Calculated properties

CH<sub>3</sub>CH<sub>2</sub>CH<sub>2</sub>CH on the Al/Rh-terminated (110) surface of RhAl
functional: RPBE//rev-vdW-DF2
remark: the same calculation in rev-vdW-DF2 missed its lab check
formation energy referenced to gas-phase CH<sub>4</sub> and H<sub>2</sub>: 4.19 eV

CH<sub>3</sub>NC(CH<sub>2</sub>)NCH<sub>2</sub> on Si-terminated RhSi(011) in the MnP structure, indexed with b < a < c
functional: rev-vdW-DF2
d<sub>min</sub>(C–Rh), adsorbate C to surface Rh: 2.22 Å
d<sub>min</sub>(N–Si), adsorbate N to surface Si: 1.81 Å
length of the longest C-N bond within the adsorbed species: 1.47 Å
length of the C–C bond in the adsorbed state: 1.41 Å

wurtzite CdSe (P6<sub>3</sub>mc, no. 186), Se-site Sn (Sn<sub>Se</sub>), chemical potentials referenced to the elemental phases
functional: r2SCAN+rVV10 with HSE06 band edges
remark: not checked against measurements
defect formation energy with E<sub>F</sub> halfway between the VBM and CBM: 3.50 eV
favored charge state for the Fermi level at the gap center: 1 e

isolated He⁰–Os⁰ atom pair, spin-polarized (unrestricted), lowest state found
functional: scalar-relativistic PBE0
remark: unlike r2SCAN's
difference between the numbers of majority- and minority-spin electrons at 0.35 Å: 2
difference between the numbers of majority- and minority-spin electrons at 0.4 Å: 2
difference between the numbers of majority- and minority-spin electrons at 0.45 Å: 2
difference between the numbers of majority- and minority-spin electrons at 0.5 Å: 2
difference between the numbers of majority- and minority-spin electrons at 0.6 Å: 2
difference between the numbers of majority- and minority-spin electrons at 0.7 Å: 2

isolated V adatom on single-layer MoS<sub>2</sub>
functional: transition-state theory on HSE06//r2SCAN+rVV10 with r2SCAN+rVV10's prefactor
remark: the same calculation in r2SCAN+rVV10 missed its lab check on barriers
single-path hopping rate in the most favourable direction at 25 °C: 3400 s⁻¹
single-path hopping rate in the most favourable direction at 100 °C: 260000 s⁻¹
single-path hopping rate in the most favourable direction at 250 °C: 3.7e+07 s⁻¹
single-path hopping rate in the most favourable direction at 400 °C: 5.7e+08 s⁻¹

the gas-phase ion-pair formation e⁻ + PbH4 → PbH3⁺ + H⁻ + e⁻
functional: CCSD(T)//ωB97X-D3(BJ)
remark: not checked against measurements
minimum energy thermochemically required for the reaction at 0 K: 9.58 eV

ionizing collision of an electron with a free SnOBr<sub>2</sub> molecule producing SnBr<sub>2</sub> + O⁺ + 2e
functional: B2GP-PLYP-D3(BJ)//ωB97X-D3(BJ)
remark: not checked against measurements
minimum energy thermochemically required for the reaction at 0 K: 16.02 eV

H–N bond cleavage in adsorbed NH on Co(0001), leaving H* and N*
functional: RPBE//rev-vdW-DF2
E<sub>a</sub> from the adsorbed reactant: 1.30 eV